Ba3SrTaNbO9 (P3m1) was studied in DFT-PBEsol (remark: doubtful: the cell and its end members may not have kept one structure), where its energy of mixing from Ba3SrNb2O9 and Ba3SrTa2O9 in the P-3m1 structure equals -0.169 meV/atom.